Calculated properties

Compound; Case; Functional; Result
second intermediate in the aqueous cleavage of the Si-N bond of Si(NHSiH3)(NH2)2-NH2 (a cluster model of silicon nitride) by F⁻; "3 further explicit waters, etchant at 1 mol/L, associative path; at this point: adduct"; B3LYP-D4/C-PCM; "Si–N distance to the leaving group 1.990 Å; new-bond length d(Si–F) 1.740 Å; entering group–reaction centre–leaving group bond angle 179 °"
first transition state (TS1) for breaking the Si-N bond of the Si3N4 model cluster Si(NHSiH3)2F-NHSiH3 with NH3 in water; "3 further explicit waters, etchant at 1 mol/L, associative path; at this point: Si-O forms and H transfer"; B3LYP-D4/C-PCM; "Si–N distance to the leaving group 1.734 Å; abs(ν_imag) 113 cm⁻¹; Si-O distance (forming bond) 2.277 Å; angle of the bond being formed to the leaving-group bond 84 °"
sixth intermediate in the aqueous cleavage of the Si-N bond of Si(NH2)3-NH2 (a cluster model of silicon nitride) by water (helped by H2PO4⁻); "3 further explicit waters, etchant at 1 mol/L, associative path; at this point: adduct"; B3LYP-D4/C-PCM; Si–N distance to the leaving group 1.964 Å
first intermediate in the aqueous cleavage of the Si-N bond of SiF3-NHSiH3 (a cluster model of silicon nitride) by water (helped by ethylenediamine); "3 further explicit waters, etchant at 1 mol/L, associative path; at this point: adduct"; B3LYP-D4/C-PCM; "Si–N distance to the leaving group 1.715 Å; new-bond length d(Si–O) 1.729 Å; entering group–reaction centre–leaving group bond angle 124 °"
third intermediate in the aqueous cleavage of the Si-N bond of Si(OH)3-NH2 (a cluster model of silicon nitride) by F⁻; "1 further explicit water, etchant at 1 mol/L, associative path; at this point: adduct"; B3LYP-D4/C-PCM; "Si–N distance to the leaving group 2.036 Å; new-bond length d(Si–F) 1.750 Å; entering group–reaction centre–leaving group bond angle 169 °"
third intermediate in the aqueous cleavage of the Si-N bond of SiF3-N(SiH3)2 (a cluster model of silicon nitride) by NH2O⁻; "3 further explicit waters, etchant at 1 mol/L, associative path; at this point: adduct"; B3LYP-D4/C-PCM; "Si–N distance to the leaving group 1.754 Å; new-bond length d(Si–O) 1.664 Å; entering group–reaction centre–leaving group bond angle 123 °"
second intermediate in the aqueous cleavage of the Si-N bond of Si(NH2)2(OH)-NH2 (a cluster model of silicon nitride) by F⁻; "3 further explicit waters, etchant at 1 mol/L, associative path; at this point: adduct"; B3LYP-D4/C-PCM; "Si–N distance to the leaving group 2.043 Å; new-bond length d(Si–F) 1.723 Å; entering group–reaction centre–leaving group bond angle 176 °"
the first transition state in the aqueous cleavage of the Si-N bond of Si(NH2)3-NHSi(CH3)3 (a cluster model of SiCN) by H3PO4; "3 further explicit waters, etchant at 1 mol/L, associative path; at this point: Si-O forms"; B3LYP-D4/C-PCM; "Si–N distance to the leaving group 1.726 Å; abs(ν_imag) 108 cm⁻¹; Si-O distance (forming bond) 2.387 Å; angle of the bond being formed to the leaving-group bond 84 °"
first intermediate on the Si–N cleavage pathway for H2F3⁻ attack on the SiN_x model cluster Si(NH2)2(OH)-NHSiH3 in water; "3 further explicit waters, etchant at 1 mol/L, associative path; at this point: adduct"; B3LYP-D4/C-PCM; "Si–N distance to the leaving group 1.737 Å; new-bond length d(Si–F) 1.727 Å; entering group–reaction centre–leaving group bond angle 91 °"
first TS of Si-N cleavage (SiBN cluster model Si(NH2)3-NHBH2, etching species F⁻, aqueous); "3 further explicit waters, etchant at 1 mol/L, associative path; at this point: Si-F forms"; B3LYP-D4/C-PCM; "Si–N distance to the leaving group 1.781 Å; abs(ν_imag) 126 cm⁻¹; Si-F distance (forming bond) 2.457 Å; angle of the bond being formed to the leaving-group bond 178 °"
eighth transition state in the aqueous cleavage of the Si-N bond of Si(NHSiH3)2F-NHSiH3 (a cluster model of silicon nitride) by water (helped by H3PO4); "3 further explicit waters, etchant at 1 mol/L, associative path; at this point: Si-N breaks"; B3LYP-D4/C-PCM; "Si–N distance to the leaving group 2.591 Å; abs(ν_imag) 105 cm⁻¹"
the first transition state in the aqueous cleavage of the Si-N bond of Si(NH2)(OH)2-N(SiH3)2 (a cluster model of silicon nitride) by water (helped by H3PO4); "3 further explicit waters, etchant at 1 mol/L, associative path; at this point: Si-O forms"; B3LYP-D4/C-PCM; "Si–N distance to the leaving group 1.709 Å; abs(ν_imag) 108 cm⁻¹; Si-O distance (forming bond) 2.449 Å; angle of the bond being formed to the leaving-group bond 88 °"